Calculated properties

AgZnF3 [Pnma], at the lattice parameters of NaZnF3; r²SCAN; theoretical bandgap: 1.98 eV
CrCoAs [P4/nmm], +3% isotropic strain within the (001) plane; LDA; theoretical bandgap: 0.00 eV
B2 HfOs, -2% isotropic strain within the (111) plane; rev-vdW-DF2; theoretical bandgap: 0.00 eV
Hf2ZrNbN4 [P2/m], -2.4% biaxial strain in the (001) plane; GGA-PBE; theoretical bandgap: 0.00 eV
Sr2LaNbO6 [Pmm2], -3% isotropic strain within the (001) plane; TPSS; theoretical bandgap: 2.60 eV
CaC2-I [I4/mmm]; B3PW91; theoretical bandgap: 3.04 eV
CdZn2S2Se [P3m1], +2.4% biaxial strain in the (0001) plane, other dimensions held; HSE06@PBE; theoretical bandgap: 1.60 eV
delafossite LaCuO2, +1.5% isotropic strain within the (0001) plane; HSE06+D3(BJ); theoretical bandgap: 3.84 eV